Simulation summary

OsAl (Pm-3m, #221), suspended 0.83 nm diameter [100]-oriented nanowire, 12 atoms/cell, cell formula Al6Os6, 300 K, I ∥ wire axis
functional: PBEsol on rescaled r2SCAN geometries
remark: not checked against measurements; functionals differ widely on its moments; its moments gain little, and may vanish with more k-points
ballistic conductance (Fermi level shifted by -0.2 eV): 9.13 G₀
ballistic conductance (Fermi level shifted by -0.1 eV): 10.6 G₀
ballistic conductance (Fermi level shifted by +0.1 eV): 8.26 G₀
ballistic conductance (Fermi level shifted by +0.2 eV): 7.48 G₀

bare Mo(110), ordered monolayer of the carboxylic acid C7H5F9O2 (R-COOH → RCOO* + ½ H2, R = 1H,1H,2H,2H-perfluorohexyl), 2.86 molecules per nm², 1 per cell
functional: rev-vdW-DF2
remark: this kind of calculation missed its lab check; such tilts were far too large; a carboxylate has bent over, and binds through its carbon too
tilt of the tails from the surface normal: 50 degrees

Cu(111) (clean surface), N atom (in C2H6N; bonded to 2 C, and to 2 Cu of the surface; one of 2 alike) of the adsorbed product of the step Ti(NMe2)3* → Ti(NMe2)2* + NMe2* (earlier: Ti(NMe2)4 dissociates at its bond to NMe2), adsorbed at a surface density of 1.14 × 10¹⁴ per cm²
functional: r2SCAN ΔSCF on r2SCAN+rVV10 geometries
remark: its lab check passed, but had no case like this; the product may have lower forms
core-level N 1s binding energy (from the Fermi level, calibrated to one measured line): 397.74 eV

amorphous SiO2 with 1.4 free OH per nm², ligand transfer O* + Hacnac → O-H* + acnac* (acnac = 4-iminopent-2-en-2-olate), which hands acnac to a top Si atom (originally bonded to 4 O), lateral cell area of 1.45 nm²
functional: r2SCAN+rVV10
remark: not checked against measurements; another Si also takes a fifth neighbour, which the equation doesn't show; one patch of a glass that a learned potential made; the site is in a strained three-membered ring; the surface is metastable, as it has a lower form
adsorption energy before reaction (negative if bound): -2.31 eV
reaction energy (from the separated reactants to the product): -1.16 eV

aluminium nitride, nitrogen–aluminum divacancy (VN–VAl), spin magnetic moments of 0 and 1 μB in charge states 0 and -1, respectively
functional: HISS
remark: a lower electronic state was found; such values missed their lab check
relaxation energy (charge 0, from the geometry of charge -1): 1.42 eV
Huang Rhys factor (charge 0, from the geometry of charge -1): 39
effective phonon energy (charge 0, along the 0/-1 configuration coordinate): 33 meV
relaxation energy (charge -1, from the geometry of charge 0): 1.50 eV
Huang Rhys factor (charge -1, from the geometry of charge 0): 37
effective phonon energy (charge -1, along the 0/-1 configuration coordinate): 37 meV

second transition state in the aqueous cleavage of the Si-B bond of SiH2(OH)-BH3⁻ (a cluster model of boron-doped silicon) by water (helped by NH3), 3 further explicit waters, etchant at 1 mol/L, direct path with no adduct; at this point: Si-O forms, Si-B breaks and 2 H transfers
functional: B3LYP-D4/C-PCM
Si-B distance (bond to the leaving group): 2.587 Å
magnitude of the imaginary frequency: 97 cm-1
Si-O distance (forming bond): 2.561 Å
angle between the forming bond and the bond to the leaving group: 152 degrees

the reaction Ru(cyclo[CCHCHCHCH])* → Ru* + cyclo[CCHCHCHCH]* on Ru/Si-terminated CsCl-type RuSi(110) precovered with 14.4 Si per nm², 0.97 nm² cell
functional: harmonic transition-state theory on rev-vdW-DF2
remark: this method missed its lab check on clean surfaces' barriers; the surface itself rearranges; the layer rearranges into a higher form than its reference, and a lower one may exist; only an estimate, as no saddle converged
log10 of the backward rate constant in s⁻¹ (300 °C, per site at unit coverages): -4.4

AlI3 adsorbed on Al/Ir-terminated IrAl(110) precovered with 4.9 I per nm², 1.02 nm² cell
functional: rev-vdW-DF2
shortest bond from adsorbate Al to surface Ir: 2.48 Å
shortest bond from adsorbate I to surface Al: 2.90 Å
longest Al-I bond length within the adsorbate: 2.68 Å

thermal ALD of Rh on Rh(211) from Rh(MeCp)(chd), then O2, doses: 10 Pa for 2 s then 100 Pa for 10 s, with 5 s purges, chd: 1,3-cyclohexadiene
functional: a mean-field microkinetic model on r2SCAN+rVV10//rev-vdW-DF2 (worse than guessing on published processes)
remark: this model missed its lab check; every site acts as a step edge in the model; the precursor already loosens a ligand as it lands; the model has no sink for the precursor's carbon, so any that stays limits growth; crowding rests on a rough rule; saturation is unsure, as dense layers rebuild the surface; the slab's lower magnetic state isn't used
lowest temperature of the ALD window (scanned from 50 to 400 °C): 200 °C

Ti2AlN (P63/mmc), Pt migration by the interstitial mechanism
functional: r²SCAN
remark: not checked against measurements
migration barrier (within the (001) plane): 0.29 eV
solution energy at the highest saddle (against bulk Pt): 0.43 eV

the aqueous cleavage of the Si-O bond of Si(GeH3)3-OH (a cluster model of SiGe) by water, 3 further explicit waters, in pure water, associative path
functional: r2SCAN-D4/SMD//B3LYP-D4
remark: this method missed its lab check; in ωB97M-V/SMD it lies below a neighboring minimum, so is no barrier from that side; the vibrations don't confirm a saddle
Gibbs energy of the first transition state relative to the separated reactants (Si-O forms and H transfer, 25 °C): 72.2 kJ/mol

amorphous In-Ga oxide (In:Ga = 1:1), In atom (bonded to 5 O; 3.27 Å from the defect) at an O vacancy holding one H (charge -1; as H on metal; the missing O was bonded to 3 In and 1 Ga; nearest metals Ga at 1.7 Å, In at 2.0 Å, In at 2.4 Å, In at 2.7 Å and In at 2.9 Å)
functional: r²SCAN
remark: such values missed their lab check, which had only other elements; a learned potential made the glass; the structure isn't a minimum in HSE06; it may ionize in a larger cell; metals trap two of the electrons, and in HSE06 such forms are almost never as stable as charge +1; the sign means little, as η is near 1
quadrupole coupling C_Q of ¹¹⁵In: 194 MHz
field-gradient asymmetry η: 0.96

MoF6 adsorbed on the clean Ni(111) surface, molecularly adsorbed at 1.20 per nm²
functional: rev-vdW-DF2
remark: the same calculation in r2SCAN+rVV10 missed its lab check
adsorption energy (negative if bound): -1.00 eV

ScF3(100) surface at a six-coordinate site, reaction Sc* + 3 F* + 2 SiBr4(g) → Sc vacancy + ScFBr2(g) + 2 SiFBr3(g) at a top Sc atom (originally bonded to 6 F), lateral cell area of 1.62 nm²
functional: HSE06-D3(BJ)//r2SCAN+rVV10
remark: r2SCAN+rVV10 missed its lab check on which materials etch; includes a rearrangement of the surface; the vacancy's form may be peculiar to r2SCAN+rVV10
overall reaction energy per atom removed: 4.31 eV

am-Ga2O3, O atom (neighbours Ga at 1.86 Å (which has 4 O), Ga at 1.89 Å (5 O), Ga at 1.92 Å (4 O)), non-defective cell, melt-quench realization 7, spectrum broadened by 1 eV, photon energies calibrated using the experimental ZnO peak
functional: LAK with a full core hole on r2SCAN geometries
remark: such values missed their lab check; a learned potential made the glass
onset of the O K-edge absorption (where the cross-section reaches 0.25 Mb): 532.95 eV
centroid of the O K-edge absorption (over 528 to 548 eV): 538.59 eV
peak energy of the O K-edge absorption (1st of 2 peaks): 534.4 eV
peak energy of the O K-edge absorption (2nd of 2 peaks): 541.0 eV

pristine TiN(100), surface Ti atom (bonded to H and 5 N; 0.1 Å above the adsorbate-free surface's top heavy atom) beside the adsorbed product of the step H2S → SH* + H* (H2S dissociates at a bond to H), adsorbed at a surface density of 0.86 × 10¹⁴ per cm²
functional: r2SCAN ΔSCF on r2SCAN+rVV10 geometries
remark: its lab check passed, but had no case like this; its calibration, in a metal, may not carry over; the product may have lower forms
core-level Ti 2p3/2 binding energy (from the Fermi level, calibrated to one measured line): 455.02 eV

orthorhombic perovskite lead(II) zirconate (Pbam, #55), Ag interstitial (Ag_{i})
functional: HSE06
remark: this charge state isn't settled
distance from the Ag atom to its nearest neighbour, O (charge -3): 2.37 Å
distance from the Ag atom to its nearest neighbour, O (charge -5): 2.35 Å

Ti on Si's site with added H near the interface of nitrided SiO2 on the polar faces of 4H-SiC, 3.1 Å inside 4H-SiC at interface 1 with nitrided SiO2 (Si face, (0001))
functional: HSE06
remark: one site in one model; its depth differs with its charge
net spin moment (charge state 0): 1 μB
largest Hirshfeld spin of one atom, on C (charge state 0): 0.61 μB

BSG dielectric containing four boron atoms per 15 silicon atoms (represented by Si30B8O72), one H2O molecule, diffusion bottleneck in a single cell, its center 2.09 Å from the closest atom of the guest-free glass, closest contact d(H–O) = 1.78 Å
functional: transition-state theory on r2SCAN+rVV10
remark: not checked against measurements; the glass is a bond-switching model; what the saddle joins is unconfirmed; the barrier is only a lower bound for its path; a lower path may be missing; uncertain by an order of magnitude or more; a real film may be far more permeable
log10 of the permeability in mol/(m s Pa) (that cell's, dilute gas, 200 °C): -18.4
log10 of the permeability in mol/(m s Pa) (that cell's, dilute gas, 400 °C): -17.7
log10 of the permeability in mol/(m s Pa) (that cell's, dilute gas, 900 °C): -16.8

V_N near the Al0.5Ga0.5N/GaN(0001) interface, with the Al0.5Ga0.5N pseudomorphic, 6.0 Å from interface 1 into the Al0.5Ga0.5N facing the Ga-polar (0001) face of GaN, bonded to 2 Al plus 2 Ga
functional: HSE06
remark: one site in one model; this method missed its lab check
isotropic Ga-69 hyperfine coupling of the atom with the most spin (charge state +2): 119.1 MHz

tetragonal strontium titanium trioxide, Co-on-Ti substitution (CoTi), charge -1, spin 2, about C1 symmetry, nucleus: O with 1 Ti at 1.87 Å, 1 Co at 2.02 Å and 2 Sr at 2.66 to 2.67 Å, 2.02 Å from the atom with the most spin
functional: HSE06
remark: the ground state is unsure; some of the distortion may be the host's own
net p spin on the atom (in its PAW sphere): 0.088 electrons

the second transition state in the aqueous cleavage of the Si-Si bond of Si(SiH3)(OH)2-SiH3 (a cluster model of silicon) by F⁻, no further explicit waters, etchant at 1 mol/L, associative path; at this point: Si-Si breaks
functional: ωB97M-V/SMD//B3LYP-D4
Si-Si Wiberg bond order (bond to the leaving group): 0.06
intrinsic atomic orbital charge on the central Si: 1.59 e
intrinsic atomic orbital charge on the leaving Si: -0.31 e

a-InGaO (In:Ga = 1:5), In atom (bonded to 5 O; 3.98 Å from the defect) at an O vacancy holding one H (charge +1; as H on metal; the missing O was bonded to 1 In and 2 Ga; nearest metals Ga at 1.7 Å, Ga at 1.8 Å, In at 2.6 Å, Ga at 3.3 Å and In at 3.7 Å)
functional: LAK on r2SCAN geometries
remark: such values missed their lab check, which had only other elements; a learned potential made the glass
quadrupole coupling C_Q of ¹¹⁵In: 188 MHz

Ti(N(CH3)2)3Cp adsorbed on Si-terminated C54-TiSi2(111) precovered with 8.8 Si per nm², 1.82 nm² cell
functional: rev-vdW-DF2
remark: this method missed its lab check on clean surfaces; the search may have missed a lower arrangement of the layer
formation energy (against Ti(N(CH3)2)3Cp(g)): -1.48 eV
change in adsorption energy from the clean surface (positive if weaker): -0.24 eV

Ru(0001) (clean surface), C atom (bonded to 3 H and N; one of 4 alike) of intact adsorbed W(NtBu)2(NMe2)2, adsorbed at a surface density of 0.63 × 10¹⁴ per cm²
functional: r2SCAN on r2SCAN+rVV10 geometries
remark: partly dissociated, with a bond stretched by over 18%; at best metastable, as a reacted form is lower
Bader charge of C (ground state): 0.32 e
Bader charge of C (with the core hole, counting its charge): -0.77 e
adsorbate's gain of Bader electrons with the core hole (which overstates the charge transfer): 0.61
range of the initial-state C 1s shifts over the like atoms (highest less lowest): 0.49 eV

cubic rocksalt (B1) AlN with indium and yttrium substituting 16.7% and 16.7% of the cations, respectively, unstressed, disorder represented by a single Al32In8Y8N48 quasirandom cell
functional: PBEsol
remark: the same calculation in r2SCAN+rVV10 missed its lab check
energy relative to the wurtzite phase: 303.3 meV per formula unit

Ru/o-Hf0.5Zr0.5O2/Ru stack in short circuit ((111)-oriented Pca2_1 film, (0001)-oriented metal), 6 cation planes thick, ordered alloy, hcp Ru strained to fit the film, abrupt single-domain model, polarization counted from cubic fluorite, with Ta in place of the metal of the electrode's first plane at its top interface, at the bottom electrode
functional: RPBE on r2SCAN+rVV10 geometries
remark: the same calculation in r2SCAN+rVV10 missed its lab check; an electrode reconstructed; includes any change in the interface's bonding
change in the electron barrier on polarization switching (pointing away from the electrode minus toward it): -0.25 eV

tetragonal BaTiO3 (P4mm), Mn on Ti's site
functional: HSE06
remark: the perfect host is probably unstable at 0 K; less sure for a partly filled d or f shell; the host's gap is unsure; this method missed its lab check
transition level above valence band (+1/0): 0.36 eV
transition level below conduction band (+1/0): 2.99 eV
transition level above valence band (0/-1): 1.50 eV
transition level below conduction band (0/-1): 1.85 eV
transition level above valence band (-1/-2): 2.02 eV
transition level below conduction band (-1/-2): 1.32 eV

α-aluminum(III) oxide (R-3c, #167), Zr-Ca pair (ZrAl–CaAl), charge +2, spin 1, about C1 symmetry, nucleus: O with 3 Al at 1.87 to 1.94 Å, 1 O at 2.13 Å and 1 Ca at 2.14 Å, 2.13 Å from the atom with the most spin
functional: HSE06
isotropic ¹⁷O hyperfine coupling a: -33.9 MHz
axial ¹⁷O hyperfine coupling b (A∥ = a + 2b): -36.8 MHz
quadrupole coupling eQVzz/h of ¹⁷O: -6.98 MHz
field-gradient asymmetry η: 0.28
net spin on the atom (in its Voronoi cell): 0.441 electrons
net s spin on the atom (in its PAW sphere): 0.011 electrons

a-InZnO (In:Zn = 1:2), In atom (bonded to 6 O at 2.11 to 2.27 Å) (the higher in coupling of 2 such), melt-quench model no. 3, without defects
functional: r2SCAN with semicore states
remark: such values missed their lab check, which had only other elements; a learned potential made the glass
quadrupole coupling C_Q of ¹¹⁵In: 197 MHz

CH2CHNH2 adsorbed on Al-terminated Ni2Al3(10-11)
functional: rev-vdW-DF2
remark: this method missed its lab check on binding energies
harmonic free energy of adsorption at 10 Pa (200 °C): -0.88 eV
harmonic free energy of adsorption at 10 Pa (300 °C): -0.60 eV
harmonic free energy of adsorption at 10 Pa (400 °C): -0.31 eV

a-InGaO (In:Ga = 1:2), Ga atom (bonded to 4 O; 2.50 Å from the defect) at interstitial H (charge -1; as a hydroxyl; nearest metals Ga at 2.5 Å, Ga at 2.6 Å, In at 2.9 Å, In at 3.1 Å and Ga at 3.3 Å)
functional: LAK on r2SCAN geometries
remark: such values missed their lab check; a learned potential made the glass; it may ionize in a larger cell; metals trap two of the electrons, and in HSE06 such forms are almost never as stable as charge +1
quadrupole coupling C_Q of ⁷¹Ga: 19.7 MHz